Computed values

With r2SCAN+U, we obtain for AlCrF₅ in C2/c, No. 15 (remark: the magnetic order is undecided) a maximum on-site magnetic moment of 3.10 Bohr magnetons, a spontaneous magnetization of 0.55 T and an energy by which FM order is favored over the best competing order of 0.0 meV per magnetic atom.